NTi3V [Pm-3m] / r²SCAN / colour CIELAB (L*) 76 / colour CIELAB (a*) 1 / colour CIELAB (b*) -1 / colour CIELAB (C*) 2